{"compound": "MgZrPd2", "space_group": "Fm-3m", "method": "rVV10", "average DOS within approximately ±0.2 eV of the Fermi level [states/eV per atom]": 0.666, "average Fermi velocity [10⁵ m/s]": 4.985}
{"compound": "Ba2Au", "space_group": "Fd-3m", "system": "(001) surface, 9.9 Å film", "method": "r²SCAN+SOC", "average DOS within approximately ±0.2 eV of the Fermi level [states/eV per atom]": 0.893}
{"compound": "Ir-Rh compound Ir4Rh", "space_group": "No. 166", "method": "HSE06", "average DOS within approximately ±0.2 eV of the Fermi level [states/eV per atom]": 0.762}
{"compound": "Ti3VC2N2", "space_group": "No. 12", "system": "(010) surface plane, 4.5 Å thick layer", "method": "PBEsol", "remark": "doubtful: the average over energy may be far from the value at the Fermi level itself, and can even change the other way", "average DOS within approximately ±0.2 eV of the Fermi level [states/eV per atom]": 0.464}
{"compound": "BaLaSi2", "space_group": "Cmcm", "system": "(100) surface, 9.1 Å film", "method": "r²SCAN", "average DOS within approximately ±0.2 eV of the Fermi level [states/eV per atom]": 0.719}
{"compound": "zirconium niobium carbide Zr2Nb2C3", "space_group": "No. 12", "method": "r²SCAN", "average DOS within approximately ±0.2 eV of the Fermi level [states/eV per atom]": 0.300}
{"compound": "Pt3S4Te2", "space_group": "No. 12", "method": "mBEEF", "average DOS within approximately ±0.2 eV of the Fermi level [states/eV per atom]": 0.184}
{"compound": "Fe-Co compound Fe5Co", "space_group": "No. 164", "method": "HSE06", "average DOS within approximately ±0.2 eV of the Fermi level [states/eV per atom]": 0.456, "spin polarisation of the electronic states near the Fermi level [%]": -58.93, "max. atomic spin moment ms [μB]": 3.006}